Computed values

Sc4O [Cmce]
functional: SevenNet-0 (machine-learned potential)
remark: doubtful: it relaxed to a cell whose proportions differ from the given one's by over 8%
energy of formation: -1.26 eV/atom

SrScAgTe3 [C2/m]
functional: DFT (PBEsol)
transverse speed of sound in a polycrystal: 1.910 km/s
elastic Debye temperature: 207.2 K

TiPtGe [P4/nmm]
functional: PET-OMAD-S (machine-learned potential)
lowest optical phonon at the zone centre (negative if imaginary): 102.0 cm⁻¹

Zr6Ge2N [P-31m], (11-20) in-plane biaxial strain of +2%, no out-of-plane cell relaxation
functional: DFT (PBEsol)
density of states within about 0.2 eV of the Fermi level: 0.899 states/eV per atom
energy relative to the unstrained cell: 11.38 meV/atom
mean in-plane stress, positive in tension: 4.372 GPa

NaLaNiCuAs2 [P-6m2]
functional: PBEsol+DMFT
largest lasting moment of a d shell in the paramagnet: 0.123 μB
largest instantaneous moment of a d shell: 0.997 μB
mass enhancement of the quasiparticles: 1.298

In6P4SbAs [C222]
functional: r2SCAN meta-GGA
bulk modulus: 61 GPa

SrCrO2 [P4/mmm]
functional: DFT (PBEsol)
remark: not the ground state
bulk modulus: 120 GPa

ZrTi3O8 [Pm], -2.4% uniaxial strain along [010]
functional: WC
hole mass (harmonic mean over directions): 1.596 m_e

vacancy-ordered double perovskite Rb2SeBr6 [Fm-3m]
functional: HSE06 hybrid DFT
volume: 34.5 Å³/atom

U3Os2NiAl3 [P-62m]
functional: r2SCAN meta-GGA
density of states within about 0.2 eV of the Fermi level: 1.039 states/eV per atom
spin polarisation near the Fermi level: 48.72 %
largest spin moment on one atom: 1.779 μB

Au3AgSn3 [Cm], +1% biaxial strain in the (100) plane, other dimensions held
functional: TM
remark: doubtful: the cell isn't fully relaxed
calculated band gap: 0.00 eV

MgAu2Ga [Fm-3m], +2.4% equibiaxial strain in (001)
functional: DFT-LDA
remark: doubtful
mean Fermi velocity: 10.07 10⁵ m/s

ordered CaZn2Al0.5Ga1.5 [C222]
functional: r2SCAN meta-GGA
bulk modulus: 66 GPa

Ga3Al3N5P [Pmm2], -1.5% uniaxial strain parallel to [010]
functional: r2SCAN-L
reflectance at 589 nm: 18.35 %
refractive index at 589 nm: 2.496
extinction coefficient at 589 nm: 0.077
refractive index at 193 nm: 2.549
extinction coefficient at 193 nm: 1.911

anatase-type SnO2
functional: HSE06 hybrid DFT
density: 6.166 g/cm³
mean distance to the nearest neighbour: 2.051 Å
lattice constant a: 3.988 Å
lattice constant c: 10.21 Å
mean distance from the Sn site to its 6 nearest neighbours: 2.058 Å
experiment: SnO2 (phase not stated): density = 6950 kg/m³ (tetragonal)

Mo4W5 [C2/m]
functional: r2SCAN meta-GGA
mean distance from the Mo site to its 8 nearest neighbours: 2.740 Å

W2TiSe4Te2 [P3m1]
functional: r2SCAN+rVV10
volume: 23.2 Å³/atom

ordered Pt2AuIn0.5Ga0.5 [P4/mmm]
functional: DFT (PBEsol)
energy of formation: -0.29 eV/atom

Al4B2P5Sb [P3m1]
functional: PET-OMat-S (machine-learned potential)
volume: 18.8 Å³/atom

C6H8O5 [P2/c], at 2 GPa
functional: HSE06+D3
longest distance from C to its first shell of neighbours: 1.388 Å
change in volume: -8.005 %

PF3 [Ama2], +0.75% equibiaxial strain in (100)
functional: HSE06+D3
calculated smallest direct gap: 7.520 eV
hole mass (harmonic mean over directions): 5.029 m_e
energy relative to the unstrained cell: -0.282 meV/atom
mean in-plane stress, positive in tension: 0.120 GPa

Hf2Pd3Si4 [P-3m1], lattice fixed to that of Hf2Ni3Si4
functional: vdW-DF-C09
calculated band gap: 0.00 eV

ordered WSe1.25Te0.75 [P3m1], +2% equibiaxial strain in (0001)
functional: PET-OMat-S+D3(BJ) (machine-learned potential)
energy relative to the unstrained cell: 10.23 meV/atom
mean in-plane stress, positive in tension: 3.717 GPa

ordered Ti0.25Zr0.75SSe [P3m1]
functional: HSE06+D3
calculated band gap: 0.91 eV

GaAlSTeSe [P1]
functional: r2SCAN meta-GGA
volume: 26.9 Å³/atom

CuAlF4 [P-43m], under an applied pressure of 4 GPa
functional: r2SCAN meta-GGA
volume: 12.8 Å³/atom

V4GaC2As [P-6m2]
functional: r2SCAN meta-GGA
bulk modulus: 197 GPa

HfW3N2 [P4mm]
functional: r2SCAN meta-GGA
energy of formation: -0.65 eV/atom

Ag2PbSnO4 [P-6m2], under an applied pressure of 3 GPa
functional: r2SCAN meta-GGA
lattice constant a: 3.900 Å
lattice constant c: 9.870 Å
density: 7.735 g/cm³
mean distance to the nearest neighbour: 2.150 Å
change in volume: -2.972 %

Pb2Zn3Te5 [R3m], under an applied pressure of 3 GPa
functional: DFT-LDA
hole mass (harmonic mean over directions): 0.361 m_e

BaPdAgGa [R3m]
functional: optPBE-vdW
energy of formation: -0.49 eV/atom

Al2BP2As [I-4m2]
functional: r2SCAN meta-GGA
calculated band gap: 1.01 eV